Computed values

The (111) surface of Mo3Al2C (P4132) (ending in Al over Mo3C and, on the other side, ending in 3 Al over 3 Mo) was studied in r²SCAN, where its mean E_surf equals 2.32 J/m2 and its average isotropic surface stress (positive = tensile) equals 2.8 N/m.
the antiperovskite Sc₃AlC (100) surface (Pm3̄m, No. 221) (terminated by Sc₂C over ScAl and, on the other side, terminated by ScAl over Sc₂C) was studied in r²SCAN, where its mean E_surf equals 1.57 J/m2 and its average isotropic surface stress (positive = tensile) equals 0.7 N/m.